Computed values

orthorhombic BaY<sub>2</sub>CoO<sub>5</sub> (Pnma) by r2SCAN+U => net moment 0.00 μB per atom
tetragonal KCoO<sub>2</sub> (P4/nmm) by r2SCAN+U => net moment 0.00 μB per atom
NiTa2O6 (P42/mnm) by r2SCAN+U => net moment 0.00 μB per atom
LaVOS2 (C2/m) by DFT-r2SCAN => net moment 0.00 μB per atom
orthorhombic BaCr<sub>2</sub>S<sub>4</sub> (Pmmn) by DFT-r2SCAN => net moment 0.00 μB per atom
triclinic BaVF<sub>6</sub> (P-1) by r2SCAN+U => net moment 0.12 μB per atom
orthorhombic MgFeGaO<sub>4</sub> (Imma) by r2SCAN+U => net moment 0.00 μB per atom
γ-trititanium pentoxide (C2/c) by r2SCAN+U => net moment 0.25 μB per atom
rhombohedral Mg<sub>2</sub>FePtO<sub>6</sub> (R3) by r2SCAN+U => net moment 0.40 μB per atom
RhRuF6 (R-3) by DFT-r2SCAN => net moment 0.00 μB per atom
monoclinic Rb<sub>3</sub>FeS<sub>3</sub> (P2<sub>1</sub>/c) by r2SCAN+rVV10 => net moment 0.00 μB per atom
CrAs2 (C2/m) by DFT-r2SCAN => net moment 0.00 μB per atom
monoclinic BaGdCl<sub>5</sub> (C2/c) by r2SCAN+rVV10 => net moment 1.00 μB per atom
Cr2UO6 (P-31m) by r2SCAN+U => net moment 0.00 μB per atom
LiCoAs (P4/nmm) by DFT-r2SCAN => net moment 0.00 μB per atom
orthorhombic ZnVO<sub>3</sub> (Cmcm) by r2SCAN+U => net moment 0.20 μB per atom